DFT results

When a defect pair of As replacing Si and an O vacancy in α-quartz silicon dioxide in #154 (net spin 1 μB at charge +2 and 0 μB at charge +1, in a metastable form at charge +2) is calculated with HISS (remark: such barriers missed their lab check, and real ones can be far lower), the ΔEb for hole capture, q = +1 (classical, from potential energy curves along the configuration coordinate) is 0.03 eV and the Marcus barrier for hole capture in charge state +1 is 0.04 eV.
We ran HSE06 hybrid DFT on Pt replacing Ga in InGaZnO₄ (IGZO) in #10 (with its cations ordered, net spin 1 μB at charge +2 and 0 μB at charge +1) (remark: such barriers missed their lab check, and real ones can be far lower) and found that its classical activation energy for electron capture at charge +2, from the CC diagram is 0.59 eV, its electron capture barrier from Marcus theory (initial charge state +2) is 0.77 eV, its ΔEb for hole capture, q = +1 (classical, from potential energy curves along the configuration coordinate) is 0.06 eV and its Marcus barrier for hole capture in charge state +1 is 0.07 eV.
We ran HISS on Cd replacing Hf in m-hafnium dioxide (net spin 0 μB at charge 0 and 1 μB at charge -1) (remark: a lower electronic state was found; one charge is never the lowest (negative U); one vibration describes it poorly; the host also self-traps holes; such barriers missed their lab check, and real ones can be far lower) and found that its ΔEb for hole capture, q = -1 (classical, from potential energy curves along the configuration coordinate) is 0.33 eV.
We ran DD-r²SCAN on Ir on In's site in zinc-blende InP in F-43m (net spin 2 μB at charge 0 and 3 μB at charge -1) (remark: the spin is unsure; from an extrapolated curve; such barriers missed their lab check, and real ones can be far lower) and found that its ΔEb for hole capture, q = -1 (classical, from potential energy curves along the configuration coordinate) is 1.37 eV.
When C on Si's site next to a vacancy of Si in diamond cubic Si in Fd-3m (net spin 0 μB at charge 0 and 1 μB at charge -1) is calculated with HSE06 hybrid DFT (remark: the spin is unsure; may be a broken-symmetry spin state; from an extrapolated curve; such barriers missed their lab check, and real ones can be far lower), the ΔEb for hole capture, q = -1 (classical, from potential energy curves along the configuration coordinate) is 0.62 eV.
When interstitial Ir in wurtzite GaN in P63mc (net spin 1 μB at charge +2 and 0 μB at charge +1) is calculated with r2SCAN meta-GGA (remark: one charge is never the lowest (negative U); such barriers missed their lab check, and real ones can be far lower), the classical activation energy for electron capture at charge +2, from the CC diagram is 0.67 eV, the electron capture barrier from Marcus theory (initial charge state +2) is 0.84 eV, the ΔEb for hole capture, q = +1 (classical, from potential energy curves along the configuration coordinate) is 0.00 eV and the Marcus barrier for hole capture in charge state +1 is 0.00 eV.
When Ta replacing Si in 4H-silicon carbide (on the quasi-cubic site of Si, net spin 0 μB at charge +1 and 1 μB at charge 0) is calculated with DD-r²SCAN (remark: from an extrapolated curve; such barriers missed their lab check, and real ones can be far lower), the classical activation energy for electron capture at charge +1, from the CC diagram is 0.24 eV.
When B on Si's site next to interstitial H in β-Si3N4 in P63/m (net spin 1 μB at charge -1 and 0 μB at charge -2, in a metastable form at charge -1) is calculated with HISS (remark: it has rearranged away from the named sites; one charge is never the lowest (negative U); the pair isn't bound at some charges; such barriers missed their lab check, and real ones can be far lower), the classical activation energy for electron capture at charge -1, from the CC diagram is 1.94 eV, the electron capture barrier from Marcus theory (initial charge state -1) is 2.10 eV and the Marcus barrier for hole capture in charge state -2 is 0.71 eV.